pre-reactive complex for the protonolysis reaction RhF₆ + CH₃CH₂OH → Rh(CH₃CH₂O)F₅ + HF in the gas phase, quartet
functional: PW6B95-D3(BJ)//ωB97X-D3(BJ)
remark: not checked against measurements
enthalpy relative to the separated reactants at 298 K: -143.9 kJ mol⁻¹

hydroxylated monoclinic ZrO2(-111), with 4.5 bridging OH per nm², reaction O-H* + Ti(OiPr)4 → O-Ti(OiPr)3* + iPrOH (first ligand exchange), 1.33 nm² cell
functional: HSE06-D3(BJ)//r2SCAN+rVV10
remark: not checked against measurements
reaction energy from separated reactants to separated products: -3.11 eV
final-state energy with the by-product desorbed, referenced to the isolated reactants (best site found): -3.19 eV
ΔE_rxn from separated reactants to products still adsorbed on the surface: -2.98 eV
ΔE for desorption of the volatile product: -0.13 eV

a-InGaZnO (In:Ga:Zn = 3:2:1), defect-free
functional: r2SCAN with semicore states
remark: such values missed their lab check, which had only other elements; a learned potential made the glass
ensemble average of the mean ¹¹⁵In C_Q magnitude over 8 quenched structures: 223 MHz
average magnitude of the ¹¹⁵In quadrupole coupling constant C_Q, lowest of 8 melt-quenched structures: 206 MHz
average magnitude of the ¹¹⁵In quadrupole coupling constant C_Q, highest of 8 melt-quenched structures: 240 MHz
1σ variation of the mean ¹¹⁵In C_Q magnitude across 8 quenched samples: 13 MHz

the gas-phase oxidative addition IrCl3 + CH4 → IrH(CH3)Cl3
functional: transition-state theory with Eckart tunneling on CCSD(T)//ωB97X-D3(BJ)
remark: the same calculation in ωB97M-V missed its lab check on rates; part of the path wasn't followed, so the barrier may be higher; needs a change of spin, so may be far slower; may be far slower at low pressure; strong spin-orbit coupling is left out; its basis overbinds saddles with such heavy atoms, so the barrier is probably too low
log10 k_HPL (triplet pathway, T = 100 °C, k in cm³/molecule/s): -17.3
log10 k_HPL (triplet pathway, T = 200 °C, k in cm³/molecule/s): -16.3
log10 k_HPL (triplet pathway, T = 300 °C, k in cm³/molecule/s): -15.6
log10 k_HPL (triplet pathway, T = 400 °C, k in cm³/molecule/s): -15.1

hexagonal Pd₂Si [P-62m], solute Y atoms, rich limits set by the pure elements or spontaneous vacancies, ignoring other compounds
functional: r2SCAN
remark: this method missed its lab check
activation energy for Pd-vacancy-mediated diffusion at equilibrium under Pd-rich conditions, referenced to the most stable site: 3.93 eV
equilibrium activation energy for diffusion by the Pd vacancy mechanism, relative to its most stable site (Si-rich limit): 1.43 eV

aminated m-HfO₂(001) surface with bridging NH₂ and bridging OH coverages of 3.8 and 3.8 nm⁻², respectively, O atom (bonded to Ru; one of 3 alike) of intact adsorbed RuO4, coverage 0.95 per nm²
functional: HSE06 ΔSCF on r2SCAN+rVV10 geometries
remark: its lab check passed, but had no case like this; the surface is metastable, as it has a lower form; less sure, as electrons probably drifted into a level that the hole pulls down
EB(O 1s) (adsorbate-free surface E_vac = 0, calibrated to one experimental line): 536.84 eV
binding energy offset of the oxygen 1s photoemission peak from the substrate's own peak: 2.14 eV

bixbyite Y₂O₃, substitutional zinc impurity at the yttrium site, on the Y site with 6 O neighbours at a mean 2.28 Å, net spin 2 μB at charge +1 and 1 μB at charge 0
functional: r2SCAN
remark: the same atoms are lower as another defect; such values missed their lab check
effective harmonic phonon energy of the q = +1 potential energy curve in the +1/0 configuration coordinate diagram: 27 meV
E(q = 0, Req of q = +1) − E(q = 0, Req of q = 0): 0.68 eV
S (q = 0, from the q = +1 geometry): 15
effective harmonic phonon energy of the q = 0 potential energy curve in the +1/0 configuration coordinate diagram: 35 meV
emission linewidth at 0 K for electron capture by the +1 charge state: 0.40 eV

amorphous In-Zn oxide (In:Zn = 2:1), In atom (bonded to 6 O; 3.80 Å from the defect) at interstitial H (charge -1; as H on metal; nearest metals In at 1.8 Å, In at 1.9 Å, Zn at 2.6 Å, In at 3.2 Å and Zn at 3.5 Å)
functional: HSE06 on r2SCAN geometries
remark: such values missed their lab check, which had only other elements; a learned potential made the glass; usually not the lowest form at this charge
C_Q(¹¹⁵In): 175 MHz

bare (101) surface of anatase TiO₂, surface O atom (bonded to 3 Ti, and to Cl of the adsorbate; 0.5 Å below the adsorbate-free surface's top heavy atom) beside intact adsorbed ClF3, coverage 0.86 per nm²
functional: r2SCAN on r2SCAN+rVV10 geometries
remark: at best metastable, as a reacted form is lower
initial-state Bader charge of O (no core hole): -1.10 e
atoms-in-molecules (AIM) charge on O with the core vacancy present and its charge counted: -0.74 e

gaseous Mo(NtBu)2(NMe2)2, name: bis(tert-butylimido)bis(dimethylamido)molybdenum
functional: G0W0@ωB97X-D3(BJ)//ωB97X-D3(BJ)
remark: not checked against measurements
BE of occupied level 13 (levels counted from the highest, degeneracies grouped): 13.6 eV
BE of occupied level 14 (levels counted from the highest, degeneracies grouped): 13.8 eV
BE of occupied level 15 (levels counted from the highest, degeneracies grouped): 14.7 eV
BE of occupied level 16 (levels counted from the highest, degeneracies grouped): 15.0 eV
BE of occupied level 17 (levels counted from the highest, degeneracies grouped): 15.2 eV
BE of occupied level 18 (levels counted from the highest, degeneracies grouped): 15.3 eV

a-In-Ga-O (cation ratio In:Ga = 1:5), O atom (bonded to 1 In and 2 Ga; 3.13 Å from the defect) at an O vacancy holding one H (charge -1; as H on metal; the missing O was bonded to 1 In and 2 Ga; nearest metals Ga at 1.3 Å, Ga at 2.0 Å, In at 2.2 Å, Ga at 3.5 Å and Ga at 3.6 Å)
functional: LAK on r2SCAN geometries
remark: such values missed their lab check; a learned potential made the glass; metals trap two of the electrons, and in HSE06 such forms are almost never as stable as charge +1
¹⁷O quadrupolar coupling constant C_Q: 5.80 MHz

Ti at the coincidence interface of Cu(111) with two sheets of 2H-MoS2, substituting for Cu 3.1 Å from the interface plane, one solute atom per 1.04 nm², matched at 19:12 surface cells, rotated by 6.6°, MoS2 strained by -0.2% and -0.2%
functional: r2SCAN+rVV10
remark: not checked against measurements; an idealized interface, with no sites tried inside the MoS2
solute segregation energy, referenced to a substitutional site in bulk Cu (negative values favour segregation): -0.19 eV

regular Si-O bond near the interface of HfO₂/SiO₂ on Si(110), 1.0 Å into the amorphous SiO2 from interface 1, the upper (110) face of Si against SiO2, total charge 0, reaction: among the atoms of Si-O + H2, a step that breaks H-H and forms O-H and Si-H
functional: HSE06
remark: one path at one site in one model; a more direct path may be much lower; may include a change elsewhere in the stack; not checked against measurements
ETS − E(site⁰) − E(H₂, gas): 2.24 eV

H interstitial near the Si₂N₂O–Si(001) interface, 4.5 Å into the amorphous Si2N2O from interface 2, bonded to 1 N at charge +1, bonded to 1 N at charge -1
functional: r2SCAN
remark: one site in one model; shallow levels aren't counted; its depth differs with its charge
stable charge q for EV ≤ EF ≤ EC of Si: 1 e

bare Ti(0001), C atom (in C3H7Si; bonded to 3 H and Si) of reacted SiMe3Cl (split into C3H7Si (on Ti), 2 × H (on Ti) and Cl (on Ti)), coverage 0.84 per nm²
functional: PBEsol ΔSCF on r2SCAN+rVV10 geometries
remark: its lab check passed, but had no case like this; other products may be lower
binding energy of the C 1s photoemission line (zero at the Fermi level, calibrated using one measured line): 284.45 eV

tetragonal ZrSiO₄ [I4₁/amd], vacancy on the oxygen sublattice, net spin 0 μB at charge 0 and 1 μB at charge -1
functional: HISS + one-dimensional multiphonon theory with HSE06 coupling
remark: such values missed their lab check badly, and real capture can be far faster
σn (direct multiphonon, 300 K, q = 0): 3.9e-15 cm²

a-Ga-Zn-O (cation ratio Ga:Zn = 5:1), Ga atom (bonded to 4 O; 3.02 Å from the defect) at an O vacancy with one H 2.2 Å away (charge -1; as H on metal; the missing O was bonded to 2 Ga and 1 Zn; the metals nearest to the vacant site are Ga at 1.4 Å, Ga at 1.6 Å, Zn at 2.4 Å, Ga at 2.7 Å and Zn at 3.1 Å)
functional: HSE06 on r2SCAN geometries
remark: such values missed their lab check; a learned potential made the glass; metals trap two of the electrons
quadrupole interaction constant C_Q of the ⁷¹Ga nucleus: -6.7 MHz

α-Ge, vacancy complexed with bismuth on a lattice site, in its lowest form at each charge
functional: DD-r2SCAN
lowest eigenvalue of the elastic dipole tensor in charge state 0 (positive for lattice expansion): -4.0 eV
middle principal value of the elastic dipole tensor Pij at q = 0 (positive = expands the crystal): -0.5 eV
P1 in the 0 charge state (elastic dipole principal values ordered P1 ≥ P2 ≥ P3, positive for dilatation of the crystal): 0.4 eV

tetragonal CuAl₂ [I4/mcm], freestanding 3.11-nm-thick (110)-oriented thin film, 29 atomic layers, both faces Al-terminated and cut 1.35 Å above the next Al layer, with 4.9 O atoms/nm² adsorbed in an ordered layer on the top face
functional: RPBE on rescaled r2SCAN geometries
Fermi-level DOS normalized per conductor atom: 0.365 states/(eV atom)

Sb on Si's site near the interface of SiO2 on Si(001) (model 3), 1.2 Å into the amorphous SiO2 from interface 2, at a site bonded to 4 O, Fermi level at the VBM of Si, against rhombohedral Sb and Si
functional: HISS
remark: one site in one model; includes a wider rearrangement of the stack; not converged with the cell's size; not checked against measurements
formation energy, charge state +1: 4.98 eV
formation energy, charge state 0: 5.61 eV

wurtzite GaN [P63mc], Sn on Ga's site next to interstitial H, net spin 1 μB at charge +1 and 0 μB at charge 0, in a metastable form at charge +1
functional: DD-r2SCAN
remark: one charge is never the lowest (negative U)
generalized coordinate change ΔQ, charge states +1/0: 2.03 amu^½ Å
largest atomic displacement between the +1 and 0 charge states: 0.28 Å

hydrogen-passivated Si₀.₅Ge₀.₅(100)-2×1 surface with a single H bonded to every dimer atom, etch step (*Ge)(*Si)(*SiH)Ge(OH) + H2O(g) → (*Ge)(*Si)Ge(OH)2 + *SiH2 (H2O breaking the Ge-Si dimer bond), at the Ge that starts bonded to O at 1.81, Si at 2.40, Si at 2.48 and Ge at 2.45 Å, whose 2.48 Å bond breaks, 1.22 nm² cell
functional: transition-state theory on HSE06-D3(BJ)//r2SCAN+rVV10 with a ωB97M-V cluster correction
remark: r2SCAN+rVV10 missed its lab check on barriers; one random arrangement of the alloy
log₁₀ of the barrier-crossing rate (s⁻¹ per free site) from the gas phase at 25 °C and 1 Torr: -15.6
log₁₀ of the barrier-crossing rate (s⁻¹ per free site) from the gas phase at 250 °C and 1 Torr: -8.0
log₁₀ of the barrier-crossing rate (s⁻¹ per free site) from the gas phase at 600 °C and 1 Torr: -3.7
base-10 logarithm of the first-order rate constant in s⁻¹ for reaction of the adsorbed reactant at 25 °C: -12.7
base-10 logarithm of the first-order rate constant in s⁻¹ for reaction of the adsorbed reactant at 250 °C: -2.2
base-10 logarithm of the first-order rate constant in s⁻¹ for reaction of the adsorbed reactant at 600 °C: 3.4

amorphous In-Ga-Zn oxide (In:Ga:Zn = 2:1:3), In atom (bonded to 6 O; 3.88 Å from the defect) at an O vacancy with one H 2.6 Å away (charge -1; as H on metal; the missing O was bonded to 3 In and 1 Zn; the metals nearest to the vacant site are In at 1.8 Å, Zn at 2.3 Å, In at 2.3 Å, In at 2.6 Å and Zn at 2.8 Å)
functional: r2SCAN
remark: such values missed their lab check, which had only other elements; a learned potential made the glass; it may ionize in a larger cell; metals trap two of the electrons, and in HSE06 such forms are almost never as stable as charge +1
C_Q(¹¹⁵In): 227 MHz
EFG asymmetry parameter η: 0.72

F-43m BAs containing 5.7×10²⁰ cm⁻³ of Se_As defects (1.56% of As sites), periodic array of neutral dopants, at the undoped r2SCAN lattice
functional: r2SCAN
remark: not checked against measurements
mean normal strain (εxx + εyy + εzz)/3 on freeing the cell: 0.022 %
lattice strain Δa/a0 normalised by the number of dopant atoms per unit volume: 0.39 Å³
calculated ΔEg from dopant-induced strain only: 0.001 eV